Calculated properties

GLLB-SC gives monoclinic ordered GeS₀.₂₅Se₀.₇₅ [Pm] (+0.5% [001] uniaxial strain) (remark: doubtful) a directionally averaged hole effective mass (harmonic mean) of 0.618 m_0.
DFT-LDA predicts that monoclinic ordered HfSn₀.₅Ge₀.₅O₄ [C2/m] (remark: doubtful) has a directionally averaged hole effective mass (harmonic mean) of 1.799 m_0.
vdW-DF-cx gives trigonal Al₂BN₃ [P3m1] (at 2 GPa) a directionally averaged hole effective mass (harmonic mean) of 0.814 m_0.
DFT (PBE) predicts that α-Si₃N₄ (under biaxial strain of +1% in the (0001) plane, other dimensions fixed) (remark: doubtful) has a directionally averaged hole effective mass (harmonic mean) of 1.394 m_0 and a strain energy of 3.383 meV/atom.
DFT (PBE) gives NaLaHfPbO6 [F-43m] (remark: doubtful) a directionally averaged hole effective mass (harmonic mean) of 1.531 m_0.
DFT (PBE) predicts that Cu2ScGaO4 [P-3m1] (remark: doubtful) has a directionally averaged hole effective mass (harmonic mean) of 2.002 m_0.
DFT (PBEsol) gives Cs2NaInCl6 [Fm-3m] (+1.6% biaxial strain in the (001) plane, other dimensions held) (remark: doubtful) a directionally averaged hole effective mass (harmonic mean) of 1.675 m_0.
AM05 gives monoclinic ordered Sn₀.₅Si₀.₅O₂ [P2] (cell parameters taken from TiSiO₄) (remark: doubtful) a directionally averaged hole effective mass (harmonic mean) of 5.438 m_0.
GFN1-xTB (tight binding) gives monoclinic ordered Ge₀.₅Si₂.₅N₄ [Pm] (under biaxial strain of -3% in the (010) plane, other dimensions fixed) a directionally averaged hole effective mass (harmonic mean) of 1.717 m_0, a strain energy of 30.55 meV/atom and an average in-plane normal stress (+ tensile, − compressive) of -14.97 GPa.
vdW-DF-cx predicts that monoclinic ZrO₂ (biaxially strained by -4.5% in the (001) plane) has a directionally averaged hole effective mass (harmonic mean) of 1.010 m_0.
RPBE gives KYS2 [R-3m] a directionally averaged hole effective mass (harmonic mean) of 0.622 m_0.
DFT (PBEsol) gives cubic LaAlO3 [Pm-3m] (+2.4% biaxial strain in the (001) plane) (remark: doubtful) a directionally averaged hole effective mass (harmonic mean) of 0.899 m_0.
DFT (PBE) predicts that tetragonal WSe₃ [P4̄2₁m] has a directionally averaged hole effective mass (harmonic mean) of 1.444 m_0.
MS2 gives orthorhombic MgSiN2 [Pna21] (+2% uniaxial strain along [100]) a directionally averaged hole effective mass (harmonic mean) of 1.429 m_0.
DFT (PBEsol) gives Na2TaNbO6 [R-3] (remark: doubtful) a directionally averaged hole effective mass (harmonic mean) of 3.784 m_0.
LDA+SOC predicts that rhombohedral CaCl₂ [R3̄m] (remark: doubtful) has a directionally averaged hole effective mass (harmonic mean) of 1.089 m_0.
DFT (PBEsol) gives rhombohedral BeZn₃Se₄ [R3m] (cell parameters taken from BeZn₃S₄) a directionally averaged hole effective mass (harmonic mean) of 0.301 m_0.
DFT-LDA gives monoclinic GaY₂BN₄ [Cm] (remark: doubtful) a directionally averaged hole effective mass (harmonic mean) of 1.372 m_0.
revPBE gives trigonal HfSiC₂ [P3m1] a directionally averaged hole effective mass (harmonic mean) of 1.077 m_0.
rVV10 gives monoclinic AlB₃N₄ [C2/m] a directionally averaged hole effective mass (harmonic mean) of 1.605 m_0.
GFN1-xTB (tight binding) gives trigonal SnSi₅C₆ [P3m1] a directionally averaged hole effective mass (harmonic mean) of 1.214 m_0, a Hill shear modulus of 124.3 GPa, a polycrystalline Young's modulus (Hill) of 309.1 GPa, an elastic constant C11 of 397.1 GPa and an elastic constant C12 of 127.8 GPa.
SCAN predicts that monoclinic ordered Hg₀.₅Zn₀.₅S [Cm] has a directionally averaged hole effective mass (harmonic mean) of 0.290 m_0.
vdW-DF gives Ba2SnZrO6 [P4/mmm] (remark: doubtful) a directionally averaged hole effective mass (harmonic mean) of 1.196 m_0.
PBE+D3(BJ) gives WMoS3Se [Cm] (-3% biaxial strain in the (100) plane) a directionally averaged hole effective mass (harmonic mean) of 0.953 m_0, a strain energy of 29.73 meV/atom and an average in-plane normal stress (+ tensile, − compressive) of -9.170 GPa.